LuNiZn₄ (space group F4̄3m, cubic)
functional: PET-OMat-S (machine-learned potential)
lowest ω_opt(Γ) (< 0 if imaginary): 34.54 1/cm

KAsHf₂O₆ (space group Amm2, orthorhombic)
functional: PET-OMat-S (machine-learned potential)
lowest ω_opt(Γ) (< 0 if imaginary): -146.3 1/cm

MgNbNi2 (space group Fm-3m)
functional: PET-OMat-S (machine-learned potential)
lowest ω_opt(Γ) (< 0 if imaginary): 112.4 1/cm

HfZr2Cu (space group P4/mmm)
functional: PET-OMat-S (machine-learned potential)
lowest ω_opt(Γ) (< 0 if imaginary): 96.23 1/cm

Pb2IrBiO6 (space group R-3)
functional: MACE-MPA-0 (machine-learned potential)
lowest ω_opt(Γ) (< 0 if imaginary): 71.95 1/cm

Nb₃Mo₅ (space group P4/mmm, tetragonal)
functional: HSE06
lowest ω_opt(Γ) (< 0 if imaginary): 72.46 1/cm

Lu₂NBi (space group P4/nmm, tetragonal)
functional: SevenNet-l3i5 (machine-learned potential)
lowest ω_opt(Γ) (< 0 if imaginary): 39.01 1/cm

Sc₂O₂Se (space group P3̄m1, trigonal)
functional: SevenNet-l3i5 (machine-learned potential)
lowest ω_opt(Γ) (< 0 if imaginary): 113.9 1/cm

Ba2CaRuSe6 (space group I4/m)
functional: MACE-MPA-0 (machine-learned potential)
lowest ω_opt(Γ) (< 0 if imaginary): -70.40 1/cm

Ir8CuAg (space group P4/m)
functional: MACE-MPA-0 (machine-learned potential)
lowest ω_opt(Γ) (< 0 if imaginary): 86.40 1/cm

GeCO₄ (space group I4̄, tetragonal)
functional: vdW-DF2
lowest ω_opt(Γ) (< 0 if imaginary): 192.5 1/cm

SrBi₄O₆Br₂ (space group I4/mmm, tetragonal)
functional: rVV10
lowest ω_opt(Γ) (< 0 if imaginary): 22.27 1/cm

Pd2AuCoSn4 (space group P-3m1)
functional: PBEsol
lowest ω_opt(Γ) (< 0 if imaginary): 63.90 1/cm

Li₂ScAlO₄ (space group R3̄m, rhombohedral)
functional: rigid-ion Morse (force field)
lowest ω_opt(Γ) (< 0 if imaginary): -142.1 1/cm

Zr₈Mo (space group I4/mmm, tetragonal)
functional: r2SCAN
lowest ω_opt(Γ) (< 0 if imaginary): -54.97 1/cm

HfMnIrRh (space group F-43m)
functional: PBEsol
lowest ω_opt(Γ) (< 0 if imaginary): 153.6 1/cm

Mg₂Sc₂Pd₃Pt₉ (space group Cm, monoclinic), ordered Cm structure with 42% unlike-atom pairs
functional: PET-OMAD-S (machine-learned potential)
lowest ω_opt(Γ) (< 0 if imaginary): 85.04 1/cm

C₆Br₄S₄ (space group P2₁/c, monoclinic)
functional: rVV10
lowest ω_opt(Γ) (< 0 if imaginary): 13.39 1/cm

C₄H₁₂Cl₂CoN₂₀ (space group P4nc, tetragonal), under 16 GPa pressure
functional: PBEsol
lowest ω_opt(Γ) (< 0 if imaginary): 70.46 1/cm

La₂NdAg (space group I4/mmm, tetragonal)
functional: PET-OMat-S (machine-learned potential)
lowest ω_opt(Γ) (< 0 if imaginary): 47.13 1/cm

BaNa₂HfSe₄ (space group I4̄2m, tetragonal)
functional: PBEsol
lowest ω_opt(Γ) (< 0 if imaginary): 55.99 1/cm
⟨ε∞⟩: 5.123
n∞ (orientational average): 2.263
birefringence (ne − no): 0.032

Sc₃HfCd₄ (space group P4/mmm, tetragonal)
functional: MACE-MPA-0 (machine-learned potential)
lowest ω_opt(Γ) (< 0 if imaginary): 58.12 1/cm

Lu2Sc3GaN6 (space group Pm)
functional: PET-OMAD-S (machine-learned potential)
lowest ω_opt(Γ) (< 0 if imaginary): 79.31 1/cm

Al₆O (space group R3̄m, rhombohedral), at the lattice parameters of Ga₆O
functional: MACE-MPA-0 (machine-learned potential)
lowest ω_opt(Γ) (< 0 if imaginary): 74.91 1/cm